formula, symmetry, method, remark, formation enthalpy [eV atom⁻¹]
Hf10NiPd, "C2/m, no. 12", DFT (PBEsol), -, -0.12
Hf2Zr2S5O, "Cm, no. 8", MS-PBEl, doubtful: it includes the strain energy of another functional's geometry, -1.76
Cu4Ge2Se5S, "P1, no. 1", DFT (PBEsol), -, -0.24
Mg4RhAu2Ag, "R-3m, no. 166", DFT-LDA, doubtful: it includes the strain energy of another functional's geometry, -0.51